| Crystal | Symmetry | Functional | Result |
|---|---|---|---|
| Pt9Si2Sb | P4/mmm | r²SCAN | interband ε2 (0.5 eV) 34; interband ε2 (0.75 eV) 23; interband ε2 (1 eV) 19; interband ε2 (1.25 eV) 12; interband ε2 (1.5 eV) 9.9; interband ε2 (2 eV) 31 |
| Sc6Mg5Ag | Cmmm | r²SCAN | interband ε2 (0.5 eV) 40; interband ε2 (0.75 eV) 27; interband ε2 (1 eV) 20; interband ε2 (1.25 eV) 20; interband ε2 (1.5 eV) 21; interband ε2 (2 eV) 16 |
| CaTaNbIr2 | I-4m2 | r²SCAN | interband ε2 (3 eV) 12; interband ε2 (5 eV) 14 |
| Ni2PtAu | Pmmm | r²SCAN | interband ε2 (0.5 eV) 92; interband ε2 (0.75 eV) 57; interband ε2 (1 eV) 45; interband ε2 (1.25 eV) 35; interband ε2 (1.5 eV) 30; interband ε2 (2 eV) 19 |
| Au8GaSi2 | C2/m | r²SCAN | interband ε2 (0.5 eV) 110; interband ε2 (0.75 eV) 89; interband ε2 (1 eV) 67; interband ε2 (1.25 eV) 54; interband ε2 (1.5 eV) 40; interband ε2 (2 eV) 19 |
| Ru5Pt4 | I4/mmm | r²SCAN | interband ε2 (3 eV) 19; interband ε2 (5 eV) 5.7 |
| SrAu5Ge2 | Immm | r²SCAN | interband ε2 (3 eV) 10; interband ε2 (5 eV) 6.2 |
| LaIr2Si | I41/amd | r²SCAN | interband ε2 (3 eV) 15; interband ε2 (5 eV) 8.3 |
| La3Cu3Al | Cmcm | r²SCAN | interband ε2 (3 eV) 7.0; interband ε2 (5 eV) 6.7 |
| HfTiNb | C2/m | r²SCAN | interband ε2 (3 eV) 16; interband ε2 (5 eV) 11 |
| GeSi2P4 | P-42m | r²SCAN | interband ε2 (0.5 eV) 0.92; interband ε2 (0.75 eV) 1.1; interband ε2 (1 eV) 1.5; interband ε2 (1.25 eV) 1.9; interband ε2 (1.5 eV) 2.4; interband ε2 (2 eV) 4.2 |
| Ca2PdGa12 | P4/mmm | r²SCAN | interband ε2 (0.5 eV) 46; interband ε2 (0.75 eV) 44; interband ε2 (1 eV) 36; interband ε2 (1.25 eV) 30; interband ε2 (1.5 eV) 29; interband ε2 (2 eV) 31 |